compound, space group, case, method, remark, surface energy per unit area [J/m²], experimental value
WInO4, Cmmm, "(010) slab, d_slab = 7.0 Å", SevenNet-0 (machine-learned potential), -, 0.4, -
Ti4SnBiN2, P-6m2, "(11-20) surface, 4.8 Å film", HSE12, doubtful: it includes the strain energy of another functional's geometry, 1.3, -
Au2Ag8In, C2/m, "(001) slab, d_slab = 18.7 Å", SOGGA, doubtful: it includes the strain energy of another functional's geometry, 1.3, -
Sr2PtZn, P21/m, "(100) surface, 11.5 Å film", HISS, doubtful: it includes the strain energy of another functional's geometry, 0.5, -
Al3PAs2, Cmc21, "(100) slab, d_slab = 11.9 Å", TPSS, doubtful: it includes the strain energy of another functional's geometry, 0.7, -
PdTl2F6, Fm-3m, "(110) slab, d_slab = 12.1 Å", DFT-HSE06, -, 0.1, -
Ni3Sb, Pm-3m, "(111) slab, d_slab = 4.2 Å", TM, doubtful: it includes the strain energy of another functional's geometry, 1.7, -
ordered GaP0.6As0.4, Imm2, "(100) slab, d_slab = 7.8 Å", MACE-MPA-0 (machine-learned potential), -, 0.6, -
NaICl2, P63/mmc, "(10-10) surface, 7.6 Å film", DFT-PBEsol, -, 0.1, -
TaW4Mo, P-3m1, "(10-10) slab, d_slab = 11.7 Å", DFT-r2SCAN, -, 3.7, -
ThAsS, P4/nmm, "(101) slab, d_slab = 7.2 Å", DFT-PBEsol, -, 1.0, -
Mg4Au2Sn, R-3m, "(10-11) slab, d_slab = 11.9 Å", r2SCAN+SOC, -, 0.8, -
Ba2Pb, Pnma, "(001) slab, d_slab = 15.9 Å", DFT-PBEsol, -, 0.7, -
SrMgPdGe2, I-4m2, "(100) slab, d_slab = 4.3 Å", DFT-HSE06, doubtful: it includes the strain energy of another functional's geometry, 0.9, -
CaIn2SnBi2, Pmc21, "(110) slab, d_slab = 8.6 Å", DFT-HSE06, doubtful: it includes the strain energy of another functional's geometry, 0.3, -
Rb2LiAlH6, Fm-3m, "(110) slab, d_slab = 11.3 Å", r2SCAN+D4+SOC, doubtful: it includes the strain energy of another functional's geometry, 0.4, -
MgCd5Te6, Cm, "(010) surface, 20.6 Å film", DFT-r2SCAN, -, 0.3, -
LaZrCu, Cmcm, "(001) slab, d_slab = 9.9 Å", SOGGA, doubtful: it includes the strain energy of another functional's geometry, 1.3, -
α-quartz SiO2, P3221, "(0001) surface, 5.5 Å film", DFT (LDA), doubtful: it includes the strain energy of another functional's geometry, 2.5, "SiO2 (quartz, P3121): mean surface energy = 0.78 J/m² (powder)"
Ag2Cu3In, Cm, "(010) slab, d_slab = 4.6 Å", DFT-HSE06, doubtful: it includes the strain energy of another functional's geometry, 1.0, -
Ti2VGe2, P4/mbm, "(100) slab, d_slab = 6.5 Å", BEEF-vdW, doubtful: it includes the strain energy of another functional's geometry, 2.2, -
KBaSb, F-43m, "(110) slab, d_slab = 8.6 Å", DFT-r2SCAN, -, 0.4, -
Sr3IrN3, P63/m, "(0001) slab, d_slab = 13.1 Å", DFT-r2SCAN, -, 0.7, -
FeSbSe, P21/c, "(010) slab, d_slab = 6.0 Å", DFT-r2SCAN, -, 1.0, -
ScCo, Pm-3m, "(110) slab, d_slab = 13.0 Å", DFT (LDA), doubtful: it includes the strain energy of another functional's geometry, 2.1, -
RbICl, P-1, "(100) slab, d_slab = 4.6 Å", DFT (LDA), doubtful: it includes the strain energy of another functional's geometry, 0.2, -
Ag2V3S6Te, P-62m, "(10-10) slab, d_slab = 9.4 Å", SevenNet-0 (machine-learned potential), -, 0.7, -
cadmium diarsenide, P21/c, "(100) slab, d_slab = 9.6 Å", DFT (LDA), doubtful: it includes the strain energy of another functional's geometry, 0.4, -
MoRh4Pt4, I4/mmm, "(100) slab, d_slab = 16.3 Å", DFT-PBEsol, -, 2.7, -
BaMnCoP2, I-4m2, "(100) slab, d_slab = 7.6 Å", optB88-vdW, doubtful: it includes the strain energy of another functional's geometry, 1.5, -
GaB4As5, Imm2, "(100) slab, d_slab = 5.2 Å", DFT-r2SCAN, -, 1.2, -
MgCd2HgTe4, P3m1, "(11-20) slab, d_slab = 9.2 Å", MACE-MPA-0+D3(BJ) (machine-learned potential), -, 0.3, -